Computed values

HSE12s run on TiNi2Al5 [I4/mmm], (100) surface, 7.8 Å film finished: calculated bandgap = 0.00 eV
vdW-DF3-opt2 run on orthorhombic FPb3Sr5 [Fmmm] finished: electronic density of states near the Fermi level (within about 0.4 eV) = 0.608 states/eV per atom
PET-OMat-S (machine-learned potential) run on Al6PAsSb4 [P1], neutral Al-on-P antisite, 48-atom cell, from the pure elements finished: energy of formation = 2.96 eV
rev-vdW-DF2 run on HfZrSeTe3 [Cm] finished: electronic density of states near the Fermi level (within about 0.4 eV) = 0.241 states/eV per atom
PET-OMat-S (machine-learned potential) run on CdHg2STe2 [Cmc21] finished: volume per atom = 33.0 Å³/atom
r2SCAN run on orthorhombic Ga3Hf [Fmmm] finished: electronic density of states near the Fermi level (within about 0.4 eV) = 0.260 states/eV per atom
r2SCAN run on CoPd3Ni4 [C2/m], Fe substituting for Co, 1 in 4 finished: ΔE_sub = -0.51 eV
rev-vdW-DF2 run on orthorhombic IrRh(100) surface [Pmmn], 12.1 Å slab (remark: doubtful) finished: electronic density of states near the Fermi level (within about 0.2 eV) = 1.383 states/eV per atom